First-principles data

| Compound | Symmetry | System | Functional | Remark | Result |
|---|---|---|---|---|---|
| Cs2K2ZnSb2 | No. 166 | - | HSE06 | - | calculated E_gap 1.44 eV |
| Cs2LuAgCl6 | Fm-3m | neutral Cl vacancy, 40-atom cell | PBEsol | - | total magnetization of the cell 1 Bohr magnetons; maximum atom-resolved spin moment 0.313 Bohr magnetons |
| CaLaZn (100) | No. 107 | 9.0 Å film | SevenNet-l3i5 (machine-learned potential) | - | surface energy γ 0.52 J m-2 |
| ZnSnS3 | No. 148 | - | PET-MAD-S 1.6+D3(BJ) (machine-learned potential) | - | formation energy -0.68 eV/atom |
| YScTa2O8 | No. 3 | - | evGW@r²SCAN | - | photon energy at which the absorption coefficient reaches 10 μm⁻¹ 7.156 eV; R at 589 nm 11.02 %; index of refraction n for 589 nm light 1.994; optical constant k at λ = 589 nm 0.000; index of refraction n for 193 nm light 2.456; optical constant k at λ = 193 nm 0.000 |
| Ag2Cu3Al8 | Cmmm | neutral Al vacancy (10-fold site), 26-atom cell | r²SCAN+rVV10 | - | density of electronic states g(E) within roughly 0.4 eV on either side of the Fermi level 0.254 states/eV per atom |
| Ba2Au3Zn4Sn | No. 21 | Zn-site Cu (Cu_Zn) (site 2 of 3), 1 in 12 | rev-vdW-DF2 | - | density of electronic states g(E) within roughly 0.4 eV on either side of the Fermi level 0.491 states/eV per atom |
| Y3MnAl3Si2 | No. 189 | Y-site Sc (Sc_Y), 1 in 9 | HISS | not the ground state | density of electronic states g(E) within roughly 0.4 eV on either side of the Fermi level 0.319 states/eV per atom; spin polarization P close to the Fermi level 3.73 %; total magnetization of the cell 11.64 Bohr magnetons; maximum atom-resolved spin moment 4.152 Bohr magnetons |
| Ta3Mo4 (10-11) | No. 166 | 11.4 Å film | HSE06 | - | E_vac − EF 3.81 eV |
| Li4OBrCl | Cmcm | - | PBEsol+D3 | - | E_mix (ref. Li4OBr2 and Li4OCl2, both I4/mmm) 5.865 meV atom⁻¹ |
| V2CdBr6 | No. 12 | 2D form, 2 layers | r²SCAN+D3(BJ)-ATM | not the ground state | ionization potential (IP) 5.34 eV |
| YAu2Al2 (100) | No. 139 | 6.1 Å film | TM | - | calculated E_gap 0.00 eV |